DFT results

Task: estimate the HSE06 result for Hg$_{2}$CaO$_{2}$ [P6$_{3}$/mmc, hexagonal].
Answer: calculated band gap 2.22 eV

Q: What does PBEsol give for AlTi$_{3}$Na$_{7}$K$_{2}$As$_{8}$ [C2, monoclinic]?
A: The volume is 25.7 Å³/atom.

Task: estimate the r2SCAN result for Be$_{3}$CdTe$_{4}$ [I$\bar{4}$2m, tetragonal].
Answer: calculated band gap 2.41 eV

Q: What does r²SCAN+rVV10 give for Sc$_{4}$Li$_{3}$O$_{5}$ [P$\bar{3}$m1, trigonal]?
A: The shear modulus is 29 GPa and the Young's modulus is 77 GPa.

Task: estimate the G₀W₀@r²SCAN, before the exciton result for Al$_{34}$N$_{36}$H$_{6}$ [Cm, monoclinic].
Answer: calculated band gap by G0W0, before the exciton 5.70 eV

Task: estimate the r2SCAN result for Pb$_{5}$Hg$_{7}$Ag$_{2}$Nb$_{2}$S$_{4}$ [P$\bar{3}$m1, trigonal].
Answer: volume 24.1 Å³/atom

Task: estimate the r2SCAN result for Be$_{4}$Mg$_{3}$P$_{4}$H$_{2}$ [R$\bar{3}$m, rhombohedral].
Answer: formation energy -0.47 eV/atom

Q: What does r2SCAN give for Mn$_{6}$Sr$_{5}$KO$_{18}$ [P6$_{3}$/mcm, hexagonal]?
A: The magnetic moment is 0.00 μB/atom.